First-principles data

Crystal	Symmetry	Theory	Theoretical direct band gap [eV]
SnSiSSe3	P3m1, #156	SCAN	1.339